[DFT-PBEsol] cubic AlNi2W in Fm-3m, #225, at 8 GPa: lowest optical phonon at the zone centre (negative if imaginary) = 169.7 cm⁻¹
[MACE-MPA-0 (machine-learned potential)] monoclinic ordered Ga0.5In0.5CuO2 in P2/m, #10: lowest optical phonon at the zone centre (negative if imaginary) = 78.86 cm⁻¹
[DFT-PBEsol] HfSn2GeO8 in Pmmm: lowest optical phonon at the zone centre (negative if imaginary) = 71.78 cm⁻¹
[PET-OMat-S (machine-learned potential)] tetragonal NbZrSr2O6 in P4/mmm, #123: lowest optical phonon at the zone centre (negative if imaginary) = -125.1 cm⁻¹
[DFT-PBE] hexagonal Si3P4 in P6_3, #173: lowest optical phonon at the zone centre (negative if imaginary) = 65.56 cm⁻¹
[MACE-MPA-0+D3(BJ) (machine-learned potential)] orthorhombic NaNO2 in Imm2, #44, +0.8% uniaxial strain along [001]: lowest optical phonon at the zone centre (negative if imaginary) = 136.2 cm⁻¹
[SevenNet-0 (machine-learned potential)] orthorhombic TiSiO4 in Fmmm, #69: lowest optical phonon at the zone centre (negative if imaginary) = -82.29 cm⁻¹
[PBE+D3(BJ)] rhombohedral Sb in R-3m, #166: lowest optical phonon at the zone centre (negative if imaginary) = 96.15 cm⁻¹
[MACE-MPA-0 (machine-learned potential)] SnSeTe, 2D sheet, +2.4% biaxial strain in its plane: lowest optical phonon at the zone centre (negative if imaginary) = 94.26 cm⁻¹
[DFT-PBEsol] trigonal AlLaPAs in P3m1, #156: lowest optical phonon at the zone centre (negative if imaginary) = 23.99 cm⁻¹
[DFT-PBEsol] SnGe in C2/m: lowest optical phonon at the zone centre (negative if imaginary) = 45.85 cm⁻¹
[DFT-PBEsol] NbS2, 2D sheet: lowest optical phonon at the zone centre (negative if imaginary) = 213.9 cm⁻¹